Simulation summary

With HSE06, we obtain for Hf2TaGe6 [C222] an atomic volume of 17 Å^3/atom.
Calculations on Co1 Cu1 S2 Y4 [Amm2] with r²SCAN yield a N(E) within ~0.2 eV of E_F of 0.626 states/eV per atom.